the Ge_2Si≡Ge• defect near the interface of SiO2 on unstrained Si0.25Ge0.75(001) (0.5 Å into the Si0.25Ge0.75 from interface 2, total charge 0, reaction: Ge• + NH3 → Ge-NH2 + H) was studied in HISS (remark: one path at one site in one model; the bonds that change differ from those named; the released atom ends up bonded, not free; an end point may not be fully relaxed; not checked against measurements), where its TS energy referenced to the separated reactants, neutral dangling bond and gas-phase NH3 equals 1.22 eV and its energy of the final state with respect to the neutral dangling bond plus free NH3 equals 0.58 eV.
a Si dangling bond (backed by two Si and one Ge) near the interface of SiO2 on Si0.5Ge0.5(001) strained to Si (0.8 Å into the Si0.5Ge0.5 from interface 2, total charge 0, reaction: Si• + NH3 → Si-NH2 + H) was studied in r²SCAN+rVV10 (remark: one path at one site in one model; the bonds that change differ from those named; the released atom ends up bonded, not free; not checked against measurements), where its TS energy referenced to the separated reactants, neutral dangling bond and gas-phase NH3 equals 0.99 eV and its energy of the final state with respect to the neutral dangling bond plus free NH3 equals 0.13 eV.
Within HSE06, near-interface Si dangling bond (back bonds: 2 Si, 1 O) in Al2O3 on Si(001) (0.6 Å into the Si from interface 2, the lower (001) face of Si against Al2O3, total charge 0, reaction: Si• + NH3 → Si-NH2 + H) (remark: one path at one site in one model; the bonds that change differ from those named; the released atom ends up bonded, not free; not checked against measurements) is found to have a TS energy referenced to the separated reactants, neutral dangling bond and gas-phase NH3 of 0.88 eV and an energy of the final state with respect to the neutral dangling bond plus free NH3 of -0.15 eV.